Calculated properties

Formula	Space group	System	Theory	Remark	Result
planar-constrained hexagonal h-GaN with 16.7% of the cations replaced by Mg and 16.7% by Ti	-	clamped to the wurtzite phase's (0001) plane at +2% biaxial strain, one quasi-random Ga32Mg8Ti8N48 cell	GGA-PBEsol	not checked against measurements	energy relative to the wurtzite film 249.8 meV per formula unit
SiO2(101) (α-cristobalite, 4.9 single silanols/nm²)	-	band of the torsion of OH bonded to B (mixed with the skeletal bend at B bonded to three O; the lower in wavenumber of 2 such; 2 modes per cell) at the reacting site before the step B-O-H* + Hf(NMe2)4 → B-O-Hf(NMe2)3* + HNMe2 (earlier: BCl3 binds at O-H and loses Cl as HCl, then H2O replaces the grafted group's Cl with OH, releasing HCl (twice)), 1.6 nm² cell	r2SCAN+rVV10	such values missed their lab check in r2SCAN+rVV10; less sure, as it couples to atoms that were held	harmonic vibrational frequency (intensity-weighted average) 502 cm^-1; harmonic vibrational frequency upon H-to-D isotopic substitution 442 cm^-1
alpha-aluminum(III) oxide	-	vacancy–Zn complex (v_Al–Zn_Al), in its lowest form at each charge	DD-r2SCAN	the pair may not be bound; its two charges lie on unlike sites or axes; not checked against measurements	charge-state transition level (−3/−2) referenced to the VBM 3.04 eV; shift per unit pressure of the (-2/-3) defect level measured from the valence band edge, ET − EV 12 meV/GPa; pressure coefficient of the depth of the (-2/-3) charge transition level below the conduction band edge 38 meV/GPa
copper	Fm-3m, #225	randomly distributed substitutional W on Cu sites, 5.8 per 100 lattice sites	GGA-PBEsol	-	typical spacing from one tungsten atom to the closest other tungsten atom 3.21 Å; typical nearest-neighbor distance from W to Cu 2.56 Å; typical spacing from one copper atom to the closest other copper atom 2.50 Å
zinc-blende gallium monophosphide	F-43m, #216	substitutional Pt impurity at the Ga site (Pt_Ga), charge -2, spin 1/2, about Cs symmetry, nucleus: P with 4 Ga at 2.35 to 2.38 Å, 5.87 Å from the atom with the most spin, mean of 4 alike	HSE	-	net unpaired spin inside the atomic Voronoi polyhedron 0.021 electrons; l = 0 projected spin population in the atom's PAW sphere 0.003 electrons; PAW-sphere p spin population of the atom 0.011 electrons
non-polar orthorhombic HfO2 (space group Pbcn) co-doped with 9.38 cat.% Y and 9.38 cat.% V	-	stress-free, one quasi-random Hf26Y3V3O64 cell	HSE06 on r2SCAN+rVV10 geometries	not checked against measurements	energy referenced to the polar Pca21 structure -10.2 meV per formula unit
amorphous InGaZnO4 (cooled at 3 K/ps)	-	O atom (bonded to 2 In and 2 Zn; 2.76 Å from the defect) at an O vacancy (charge 0; the missing O was bonded to 2 In and 2 Zn; nearest metals In at 1.9 Å, In at 1.9 Å, Zn at 2.2 Å, Zn at 2.3 Å and Ga at 3.4 Å)	r²SCAN	such values missed their lab check; a learned potential made the glass	¹⁷O quadrupolar coupling constant C_Q 2.77 MHz; quadrupole asymmetry parameter η 0.52
gas-phase protolysis Mo(N(CH3)2)4 + (CH3)2NNH2 → Mo(CH3N(CH3)NH)(N(CH3)2)3 + HN(CH3)2	-	-	PBE0-D3(BJ)//ωB97X-D3(BJ)	the same calculation in ωB97M-V missed its lab check on transition metals' reaction enthalpies	ΔH_rxn at 298 K 1.6 kJ/mol